Calculations on nitrogen substituting for selenium (site 1 of 2) in Pt2SSe2Te (Pm, #6) (1 in 8) with DFT-PBE (remark: doubtful: it includes the strain energy of another functional's geometry) yield a substitutional energy of 2.9 eV.
Calculations on a free-standing 2D crystal of BiSc3Se2Te4 with DFT-PBE yield an effective mass of electrons of 0.49 m0.